Computed values

We ran HSE06 on oxygen-vacancy–hydrogen complex near the interface of an amorphous ZrO2 film on amorphous Al2O3 (5.2 Å deep in a-Al2O3, measured from interface 1) (remark: one site in one model; a metastable level; the glass itself may hold the carrier; the passivant doesn't stay bonded at the defect; a nearby site is lower; a lower state of another sort isn't counted; includes a wider rearrangement of the stack; its depth differs with its charge; this method missed its lab check) and found that its defect level (+3/+2) above EV of a-ZrO2 is 4.68 eV.